When the recoil ejection of HfF from the surface of rearranged form of amorphous HfO2 with F (kick along the outward normal to the group HfF as a whole with ligands that it shared with its neighbours, which has 4 Hf-O, 2 Hf-F and 1 F-Hf bonds to the surface and whose Hf lies 3.49 Å below the highest atom, 1.19 nm² cell at 0 K, one trajectory after a recoil of 26.12 eV, the departing fragment being the kicked atoms with any ligands that hung on them, less any that have broken away) is calculated with r2SCAN molecular dynamics (remark: a learned potential made the glass), the surface-normal kinetic energy of the escaping fragment at 97.76 fs is 6.37 eV, the surface-normal kinetic energy of the escaping fragment at 117.91 fs is 6.16 eV, the surface-normal kinetic energy of the escaping fragment at 138.57 fs is 5.79 eV, the surface-normal kinetic energy of the escaping fragment at 159.58 fs is 5.56 eV, the surface-normal kinetic energy of the escaping fragment at 180.8 fs is 4.93 eV and the surface-normal kinetic energy of the escaping fragment at 204.5 fs is 3.85 eV.

When the recoil ejection of InF from the surface of surface-fluorinated bixbyite In<sub>2</sub>O<sub>3</sub>(111), 3.4 bridging F nm⁻² (E<sub>kick</sub> = 12.94 eV away from the surface along its normal, on InF as a whole incl. bridging ligands, single run, 3 In-O, 2 In-F and 2 F-In anchoring bonds, In 1.50 Å below the topmost atom, 1.78 nm² cell, 0 K, fragment tracked as kicked atoms with attached ligands, dissociated ones removed) is calculated with r2SCAN molecular dynamics, the surface-normal kinetic energy of the escaping fragment at 13.62 fs is 11.22 eV, the surface-normal kinetic energy of the escaping fragment at 25.08 fs is 8.92 eV, the surface-normal kinetic energy of the escaping fragment at 40.47 fs is 6.54 eV, the surface-normal kinetic energy of the escaping fragment at 57.73 fs is 4.57 eV, the surface-normal kinetic energy of the escaping fragment at 80.47 fs is 2.82 eV and the surface-normal kinetic energy of the escaping fragment at 107.47 fs is 2.22 eV.

When the recoil ejection of MoN from the surface of surface obtained by adding 1.3 N atoms per nm² to bare Mo(100) (outward normal recoil on the MoN moiety as a whole, bridging ligands shared with neighbours included, surface coordination 9 Mo-Mo/4 N-Mo, Mo 0.60 Å down from the highest atom, 0.79 nm² surface cell, 0 K, 8.047 eV, one trajectory, ejecta defined as the kicked atoms with ligands still bound, less any that have separated) is calculated with r2SCAN molecular dynamics, the surface-normal kinetic energy of the escaping fragment at 190.84 fs is 0.17 eV and the surface-normal kinetic energy of the escaping fragment at 202.06 fs is 0.52 eV.

We ran r2SCAN molecular dynamics on the recoil ejection of AlH from the surface of surface obtained by adding 1.2 H atoms per nm² to bare Al(111) (kick along the outward normal to the group AlH as a whole, which has 9 Al-Al and 2 H-Al bonds to the surface and whose Al lies 0.86 Å below the highest atom, 0.83 nm² cell at 0 K, one trajectory after a recoil of 4.734 eV, the departing fragment being the kicked atoms with any ligands that hung on them, less any that have broken away) and found that its surface-normal kinetic energy of the escaping fragment at 80.79 fs is 1.05 eV, its surface-normal kinetic energy of the escaping fragment at 99.16 fs is 0.75 eV and its surface-normal kinetic energy of the escaping fragment at 122.45 fs is 0.56 eV.

We ran r2SCAN molecular dynamics on the recoil ejection of ZnF from the surface of fluorinated wurtzite ZnO(0001), with 5.6 bridging F per nm² (kick along the outward normal to the group ZnF as a whole with ligands that it shared with its neighbours, which has 3 Zn-O, 1 Zn-F and 2 F-Zn bonds to the surface and whose Zn lies 1.10 Å below the highest atom, 1.08 nm² cell at 0 K, one trajectory after a recoil of 6.233 eV, the departing fragment being the kicked atoms with any ligands that hung on them, less any that have broken away) (remark: may be off, as the trajectory didn't conserve energy well) and found that its surface-normal kinetic energy of the escaping fragment at 14.95 fs is 5.18 eV, its surface-normal kinetic energy of the escaping fragment at 31.02 fs is 3.43 eV, its surface-normal kinetic energy of the escaping fragment at 51.93 fs is 2.02 eV, its surface-normal kinetic energy of the escaping fragment at 75.93 fs is 1.18 eV, its surface-normal kinetic energy of the escaping fragment at 111.93 fs is 0.72 eV and its surface-normal kinetic energy of the escaping fragment at 150.93 fs is 0.47 eV.

When the recoil ejection of SiF2 from the surface of α-cristobalite SiO2(101) with 4.9 F per nm², then modified (O replaced by 2 F: 0.6 per nm²) (outward normal recoil of the entire SiF<sub>2</sub> group, E = 17.87 eV (2 Si-O bonds to the substrate, Si depth 1.00 Å from the topmost atom), 1.63 nm² lateral cell, 0 K, 1 trajectory, ejected fragment = kicked atoms + ligands carried along − any that split off) is calculated with r2SCAN molecular dynamics, the surface-normal kinetic energy of the escaping fragment at 7.52 fs is 14.96 eV, the surface-normal kinetic energy of the escaping fragment at 15.42 fs is 10.38 eV, the surface-normal kinetic energy of the escaping fragment at 26.15 fs is 5.42 eV, the surface-normal kinetic energy of the escaping fragment at 43.38 fs is 1.27 eV and the surface-normal kinetic energy of the escaping fragment at 78.43 fs is 0.51 eV.

We ran r2SCAN molecular dynamics on the recoil ejection of AlCl2 from the surface of α-Al2O3(0001), clean to start with, with oxygen replaced by 2 chlorine atoms at 5.1 per nm² (single-trajectory MD, 4.294 eV recoil of the whole AlCl2 group along the outward surface normal, 2 Al-Cl bonds to the surface, Al 1.59 Å below the highest atom, 1.37 nm² cell, 0 K, departing fragment including ligands taken along by the kicked atoms and excluding any that broke off) (remark: may be off, as the trajectory didn't conserve energy well) and found that its surface-normal kinetic energy of the escaping fragment at 20.04 fs is 3.36 eV, its surface-normal kinetic energy of the escaping fragment at 41.04 fs is 1.95 eV and its surface-normal kinetic energy of the escaping fragment at 74.04 fs is 0.48 eV.

When the recoil ejection of ZnCl from the surface of rearranged form of amorphous InGaZnO4 with OH, then modified (added HCl: 3.4 per nm²) (kick along the outward normal to the group ZnCl as a whole, which has 2 Zn-O bonds to the surface and whose Zn lies 1.08 Å below the highest atom, 1.16 nm² cell at 0 K, one trajectory after a recoil of 5.227 eV, the departing fragment being the kicked atoms with any ligands that hung on them, less any that have broken away) is calculated with r2SCAN molecular dynamics (remark: may be off, as the trajectory didn't conserve energy well; a learned potential made the glass), the surface-normal kinetic energy of the escaping fragment at 227.8 fs is 0.20 eV.